Calculated properties

At the DFT-r2SCAN level, the recoil ejection of F from the surface of initially clean Cu(111) surface with F at a coverage of 6.1 × 10¹⁴ cm⁻² (kick along the outward normal to the F atom, which has 3 F-Cu bonds to the surface and is outermost, 0.66 nm² cell at 0 K) shows a mean length of its F-Cu bonds to the surface (before the kick) of 2.07 Å, a Bader charge of the kicked F (before the kick) of -0.69 e and a mean Bader charge of the Cu bonded to it (before the kick) of 0.20 e.